Computed values

We ran vdW-DF on a (1 0 0)-oriented intermetallic Mg2GaAl2 surface [P2/m, No. 10] (thickness t = 13.0 Å) and found that its E_vac − EF is 3.39 eV.
We ran r2SCAN on a (1 1 0)-oriented intermetallic BaCuSn surface [C2/m, No. 12] (thickness t = 16.6 Å) and found that its γ_surf is 0.83 J/m^2.
We ran PBEsol on the (100) surface of ThAsS [P4/nmm] (4.0 Å film) and found that its γ_surf is 1.04 J/m^2.
We ran r2SCAN on a neutral P vacancy (site 2 of 3) in Sr2AgCu3P4 [P-4m2] (30-atom cell) and found that its average DOS within approximately ±0.4 eV of the Fermi level is 0.334 states/eV per atom.